Calculated properties

At the DFT (LDA) level, In2NP [Cm] shows a formation energy from the elements of -0.17 eV/atom. According to hybrid DFT (HSE06), Ti6CdSn [Pmm2] (remark: doubtful: it includes the strain energy of another functional's geometry) has a formation energy from the elements of -0.13 eV/atom. According to SevenNet-0 (machine-learned potential), Cr2MoCo5 [Cmmm] has a formation energy from the elements of 0.02 eV/atom. According to DFT (r2SCAN), HfPdP [P-62m] has a formation energy from the elements of -1.03 eV/atom. According to r2SCAN+D3(BJ), CuSnS3 [R-3] has a formation energy from the elements of -0.33 eV/atom. At the DFT-PBEsol level, Ta2AlC MAX phase [P63/mmc] shows a formation energy from the elements of -0.58 eV/atom. At the SevenNet-l3i5+D3(BJ) (machine-learned potential) level, Ag4TeF2 [I4/mmm] shows a formation energy from the elements of -0.32 eV/atom. At the AM05 level, MgLi2SiTe4 [I-42m] shows a formation energy from the elements of -0.58 eV/atom. According to DFT-PBEsol, Ir3RuSe8 [R-3] has a formation energy from the elements of -0.34 eV/atom. At the PBEsol+SOC level, SrRu2Ga2 [I4/mmm] (remark: doubtful: it includes the strain energy of another functional's geometry) shows a formation energy from the elements of -0.15 eV/atom. At the hybrid DFT (HSE06) level, Co3AgCu4 [Pmm2] (remark: doubtful: it includes the strain energy of another functional's geometry) shows a formation energy from the elements of 0.14 eV/atom. At the hybrid DFT (HSE06) level, SiC [P63/mmc] (remark: doubtful: it includes the strain energy of another functional's geometry) shows a formation energy from the elements of 0.26 eV/atom. Experiment gives SiC (β, cubic, F-43m) a formation enthalpy of -65.3 kJ/mol (298 K).